Calculated properties

Q: What does BLYP give for Sc substituting for Nb (14-fold site) in Nb4W2Mo3 [P-3m1] (1 in 16) (remark: doubtful: it includes the strain energy of another functional's geometry)?
A: The ΔE_sub is 0.60 eV.